Simulation summary

Calculations on AlMoNb2 (P42/mmc) (same cell size and shape as V2MoAl) with hybrid DFT (HSE06) yield a calculated band gap of 0.00 eV. Calculations on L21 AlCu2Sc with hybrid DFT (HSE06) yield a calculated band gap of 0.00 eV.